Relaxed structures from a DFT study of the etch step (*Ge)3GeBr + Br(g) → (*Ge)2GeBr2 + *Ge• (Br• breaking the Ge-Ge back bond) on Ge(111), with one H on each top Ge atom

They can include metastable forms and reference structures, such as a clean host or a free molecule. Learned potentials proposed many of the starting structures, and made any amorphous part.

A slab (Br2Ge54H17), relaxed in r2SCAN+rVV10 with the first 27 atoms held:
73
Lattice="11.9997 0 0 -5.9999 10.3921 0 0 0 27.5" pbc="T T F"
H 0 0 6
H 4 0 6
H 8 0 6
H -2 3.464 6
H 2 3.464 6
H 6 3.464 6
H -4 6.928 6
H 0 6.928 6
H 4 6.928 6
Ge 0 0 7.541
Ge 4 0 7.541
Ge 8 0 7.541
Ge -2 3.464 7.541
Ge 2 3.464 7.541
Ge 6 3.464 7.541
Ge -4 6.928 7.541
Ge 0 6.928 7.541
Ge 4 6.928 7.541
Ge 0 2.309 8.358
Ge 4 2.309 8.358
Ge 8 2.309 8.358
Ge -2 5.773 8.358
Ge 2 5.773 8.358
Ge 6 5.773 8.358
Ge -4 9.237 8.358
Ge 0 9.237 8.358
Ge 4 9.237 8.358
Ge 0.024 2.284 10.805
Ge 4.004 2.296 10.81
Ge 7.987 2.294 10.805
Ge -1.987 5.75 10.763
Ge 2.015 5.769 10.794
Ge 5.996 5.774 10.793
Ge -3.989 9.233 10.789
Ge -0.003 9.236 10.785
Ge 4.002 9.236 10.792
Ge 9.996 1.158 11.622
Ge 0 4.614 11.588
Ge 4.002 4.608 11.642
Ge 8.003 4.625 11.584
Ge -1.999 8.061 11.584
Ge 1.992 8.087 11.617
Ge 6.001 8.089 11.613
Ge 2.021 1.135 11.688
Ge 5.98 1.138 11.693
Ge -0.004 4.648 14.003
Ge 8.02 4.656 13.996
Ge -1.987 8.219 13.983
Ge 9.996 1.169 14.057
Ge 4.006 4.583 14.094
Ge 1.977 8.089 14.057
Ge 6.029 8.098 14.053
Ge 5.997 1.146 14.172
Ge 1.992 1.165 14.161
Ge -2.003 3.501 14.807
Ge 4.001 6.931 14.77
Ge -3.942 6.979 14.799
Ge -0.068 6.966 14.794
Ge 11.97 0.007 14.875
Ge 1.95 3.514 14.879
Ge 6.048 3.516 14.892
Ge 2.016 10.39 14.884
Ge 3.959 0.207 15.273
H -2.006 3.517 16.346
H -3.944 6.948 16.338
H -0.063 6.942 16.334
H 1.829 3.641 16.398
H 6.213 3.691 16.401
H -2.159 9.566 16.405
H 2.064 10.364 16.42
H 5.934 10.371 16.412
Br 4.005 6.962 17.115
Br 4.079 1.879 17.17

A slab (Br2Ge54H17), relaxed in r2SCAN+rVV10 with the first 27 atoms held:
73
Lattice="11.9997 0 0 -5.9999 10.3921 0 0 0 27.5" pbc="T T F"
H 0 0 6
H 4 0 6
H 8 0 6
H -2 3.464 6
H 2 3.464 6
H 6 3.464 6
H -4 6.928 6
H 0 6.928 6
H 4 6.928 6
Ge 0 0 7.541
Ge 4 0 7.541
Ge 8 0 7.541
Ge -2 3.464 7.541
Ge 2 3.464 7.541
Ge 6 3.464 7.541
Ge -4 6.928 7.541
Ge 0 6.928 7.541
Ge 4 6.928 7.541
Ge 0 2.309 8.358
Ge 4 2.309 8.358
Ge 8 2.309 8.358
Ge -2 5.773 8.358
Ge 2 5.773 8.358
Ge 6 5.773 8.358
Ge -4 9.237 8.358
Ge 0 9.237 8.358
Ge 4 9.237 8.358
Ge 0.001 2.301 10.788
Ge 4.005 2.312 10.789
Ge 7.999 2.305 10.793
Ge -1.982 5.747 10.801
Ge 2.001 5.762 10.816
Ge 5.984 5.758 10.805
Ge -3.984 9.218 10.755
Ge 0.018 9.235 10.795
Ge 3.992 9.238 10.794
Ge 2.002 1.139 11.563
Ge 5.996 1.156 11.626
Ge 9.995 1.155 11.622
Ge 7.992 4.621 11.62
Ge -2 8.078 11.575
Ge 6.007 8.093 11.568
Ge 0.014 4.595 11.68
Ge 3.977 4.608 11.707
Ge 2.005 8.07 11.659
Ge 2.016 1.27 13.954
Ge -2.009 8.104 13.985
Ge 6.043 8.137 13.979
Ge 6.001 1.141 14.064
Ge 10.004 1.152 14.061
Ge -0.019 4.613 14.147
Ge 7.988 4.635 14.054
Ge 1.983 8.076 14.121
Ge 3.986 4.582 14.202
Ge 3.937 0.031 14.776
Ge 0.057 0.065 14.791
Ge -4 6.965 14.809
Ge 8.002 0.005 14.865
Ge 6.02 3.446 14.885
Ge 9.958 3.462 14.864
Ge -0.062 6.964 14.872
Ge 4.059 6.994 14.854
Ge 1.936 3.628 15.261
H 0.088 0.045 16.327
H 3.923 0 16.317
H -3.987 6.99 16.345
H 7.996 0.035 16.402
H 1.873 2.571 16.378
H 6.087 3.416 16.422
H 9.923 3.441 16.402
H -0.22 7.117 16.386
Br 4.581 7.514 17.091
Br 1.919 5.269 17.151

A slab (Br2Ge54H17), relaxed in r2SCAN+rVV10 with the first 27 atoms held:
73
Lattice="11.9997 0 0 -5.9999 10.3921 0 0 0 27.5" pbc="T T F"
H 0 0 6
H 4 0 6
H 8 0 6
H -2 3.464 6
H 2 3.464 6
H 6 3.464 6
H -4 6.928 6
H 0 6.928 6
H 4 6.928 6
Ge 0 0 7.541
Ge 4 0 7.541
Ge 8 0 7.541
Ge -2 3.464 7.541
Ge 2 3.464 7.541
Ge 6 3.464 7.541
Ge -4 6.928 7.541
Ge 0 6.928 7.541
Ge 4 6.928 7.541
Ge 0 2.309 8.358
Ge 4 2.309 8.358
Ge 8 2.309 8.358
Ge -2 5.773 8.358
Ge 2 5.773 8.358
Ge 6 5.773 8.358
Ge -4 9.237 8.358
Ge 0 9.237 8.358
Ge 4 9.237 8.358
Ge -0.098 2.237 10.796
Ge 8.127 2.236 10.796
Ge 4.012 2.289 10.791
Ge -1.986 5.76 10.791
Ge 2.005 5.769 10.79
Ge 6.021 5.771 10.79
Ge -3.987 9.237 10.79
Ge 0.013 9.237 10.788
Ge 4.014 9.36 10.795
Ge 1.961 1.175 11.593
Ge 6.04 1.177 11.594
Ge -0.002 4.577 11.596
Ge 4.002 4.616 11.602
Ge 8.001 4.574 11.591
Ge -2.001 8.082 11.622
Ge 2.031 8.108 11.583
Ge 5.968 8.107 11.579
Ge 9.998 1.156 12.03
Ge 6.032 1.15 14.026
Ge 1.993 1.151 14.026
Ge 0.006 4.595 14.028
Ge 4.012 4.583 14.043
Ge 8.019 4.593 14.022
Ge 1.999 8.103 14.017
Ge 6.025 8.102 14.012
Ge -1.987 8.075 14.056
Ge 4.007 6.931 14.747
Ge 4.006 0.015 14.806
Ge 1.998 3.455 14.84
Ge 6.017 3.455 14.84
Ge 0.019 6.912 14.814
Ge 7.995 6.911 14.811
Ge -1.993 3.594 15.021
Ge -5.871 10.32 15.037
Ge 1.89 10.323 15.034
Ge 10.014 1.146 15.322
H 4.006 0.028 16.346
H 7.979 6.911 16.349
H 2 3.449 16.378
H 6.017 3.452 16.378
H 0.031 6.915 16.353
H -1.999 4.126 16.468
H -5.404 10.048 16.479
H 1.425 10.059 16.479
Br 4.016 6.97 17.089
Br 10.008 1.166 17.73

A slab (Br2Ge54H17, net moment 1 μB), relaxed in r2SCAN+rVV10 with the first 27 atoms held:
73
Lattice="11.9997 0 0 -5.9999 10.3921 0 0 0 27.5" pbc="T T F"
H 0 0 6
H 4 0 6
H 8 0 6
H -2 3.464 6
H 2 3.464 6
H 6 3.464 6
H -4 6.928 6
H 0 6.928 6
H 4 6.928 6
Ge 0 0 7.541
Ge 4 0 7.541
Ge 8 0 7.541
Ge -2 3.464 7.541
Ge 2 3.464 7.541
Ge 6 3.464 7.541
Ge -4 6.928 7.541
Ge 0 6.928 7.541
Ge 4 6.928 7.541
Ge 0 2.309 8.358
Ge 4 2.309 8.358
Ge 8 2.309 8.358
Ge -2 5.773 8.358
Ge 2 5.773 8.358
Ge 6 5.773 8.358
Ge -4 9.237 8.358
Ge 0 9.237 8.358
Ge 4 9.237 8.358
Ge 0.001 2.309 10.793
Ge 3.991 2.33 10.806
Ge 8.01 2.315 10.79
Ge -2 5.762 10.79
Ge 2.003 5.769 10.797
Ge 6.005 5.77 10.816
Ge -4.023 9.235 10.806
Ge -0.003 9.239 10.763
Ge 4.005 9.237 10.797
Ge 6.001 1.149 11.544
Ge -1.994 8.084 11.544
Ge 2 1.155 11.618
Ge 10.007 1.152 11.615
Ge 0.005 4.614 11.615
Ge 8.006 4.615 11.64
Ge 2.006 8.079 11.583
Ge 4.004 4.646 11.681
Ge 5.978 8.065 11.681
Ge 6.015 1.113 13.946
Ge -1.957 8.091 13.946
Ge 2 8.083 14.019
Ge 2.015 1.146 14.057
Ge 10.004 1.155 14.054
Ge 0.002 4.615 14.054
Ge 8.006 4.616 14.088
Ge 4.008 4.552 14.164
Ge 6.062 8.11 14.164
Ge 6.046 3.358 14.836
Ge -1.989 3.458 14.848
Ge -3.885 6.941 14.836
Ge 0.008 6.931 14.801
Ge -1.964 10.372 14.786
Ge 2.002 10.384 14.801
Ge 0.009 0.037 14.886
Ge 1.973 3.439 14.886
Ge 4.451 6.668 15.39
H 7.924 0.064 16.333
H 6.078 3.131 16.349
H -3.672 7.028 16.349
H -0.094 6.962 16.332
H -1.92 10.346 16.325
H 0.015 0.078 16.424
H -1.972 3.448 16.388
H 1.94 3.413 16.425
Br 2.929 7.546 16.996
Br 5.83 5.872 17.201

A slab (Br2Ge54H17, net moment 1 μB), relaxed in r2SCAN+rVV10 with the first 27 atoms held:
73
Lattice="11.9997 0 0 -5.9999 10.3921 0 0 0 27.5" pbc="T T F"
H 0 0 6
H 4 0 6
H 8 0 6
H -2 3.464 6
H 2 3.464 6
H 6 3.464 6
H -4 6.928 6
H 0 6.928 6
H 4 6.928 6
Ge 0 0 7.541
Ge 4 0 7.541
Ge 8 0 7.541
Ge -2 3.464 7.541
Ge 2 3.464 7.541
Ge 6 3.464 7.541
Ge -4 6.928 7.541
Ge 0 6.928 7.541
Ge 4 6.928 7.541
Ge 0 2.309 8.358
Ge 4 2.309 8.358
Ge 8 2.309 8.358
Ge -2 5.773 8.358
Ge 2 5.773 8.358
Ge 6 5.773 8.358
Ge -4 9.237 8.358
Ge 0 9.237 8.358
Ge 4 9.237 8.358
Ge 4 2.148 10.695
Ge -0.005 2.349 10.795
Ge 8.013 2.349 10.795
Ge -1.995 5.807 10.801
Ge 2.025 5.812 10.818
Ge 5.982 5.803 10.82
Ge -4.042 9.209 10.814
Ge 0.04 9.22 10.812
Ge 4.001 9.26 10.837
Ge 4.004 4.425 11.373
Ge 1.974 1.138 11.563
Ge 6.031 1.149 11.565
Ge 10.006 1.193 11.629
Ge 0.021 4.666 11.61
Ge 7.994 4.664 11.611
Ge -1.997 8.12 11.618
Ge 2.027 8.136 11.795
Ge 5.97 8.122 11.797
Br 3.952 6.373 13.621
Ge 4.017 4.045 13.774
Ge 2.025 1.216 13.979
Ge 5.979 1.234 13.982
Ge 10.009 1.33 14.07
Ge 0.039 4.769 14.053
Ge 7.997 4.762 14.053
Ge -1.991 8.149 14.06
Ge 6.005 8.337 14.373
Ge 2.001 8.369 14.377
Ge 4.007 0.076 14.815
Ge 1.952 3.47 14.836
Ge 6.077 3.488 14.842
Ge -1.979 3.639 14.844
Ge 0.044 0.288 14.921
Ge 7.963 0.317 14.924
Ge -3.993 7.049 14.937
Ge 0.016 7.058 14.938
Ge 3.999 7.876 15.951
H 4.008 0.119 16.355
H 0.158 0.505 16.434
H 7.858 0.534 16.438
H 2.103 3.456 16.366
H 5.927 3.469 16.371
H -1.982 3.61 16.384
H -3.844 6.926 16.466
H -0.132 6.931 16.467
Br 4.012 9.376 17.845
